{"compound": "a 5-layer stack of BN in Ab Bc Ab Ba Ab stacking", "system": "sites lettered from the bottom, anions in capitals", "method": "LDA", "remark": "not checked against measurements", "interplanar spacing across the van der Waals gap between layers 1 and 2 from the bottom [Å]": 3.226, "interplanar spacing across the van der Waals gap between layers 2 and 3 from the bottom [Å]": 3.227, "interplanar spacing across the van der Waals gap between layers 3 and 4 from the bottom [Å]": 3.247, "interplanar spacing across the van der Waals gap between layers 4 and 5 from the bottom [Å]": 3.247}
{"compound": "a 5-layer stack of WS2 in AbA BcB CaC AcA BaB stacking", "system": "sites lettered from the bottom, anions in capitals", "method": "optB86b-vdW", "remark": "not checked against measurements", "interplanar spacing across the van der Waals gap between layers 1 and 2 from the bottom [Å]": 3.066, "interplanar spacing across the van der Waals gap between layers 2 and 3 from the bottom [Å]": 3.065, "interplanar spacing across the van der Waals gap between layers 3 and 4 from the bottom [Å]": 3.073, "interplanar spacing across the van der Waals gap between layers 4 and 5 from the bottom [Å]": 3.066}
{"compound": "AbA/CaC/AcA/CaC/AbA-stacked 5-layer WSe2", "system": "stacking order: bottom → top, anions: uppercase", "method": "optB86b-vdW", "remark": "not checked against measurements", "interplanar spacing across the van der Waals gap between layers 1 and 2 from the bottom [Å]": 3.199, "interplanar spacing across the van der Waals gap between layers 2 and 3 from the bottom [Å]": 3.189, "interplanar spacing across the van der Waals gap between layers 3 and 4 from the bottom [Å]": 3.189, "interplanar spacing across the van der Waals gap between layers 4 and 5 from the bottom [Å]": 3.199}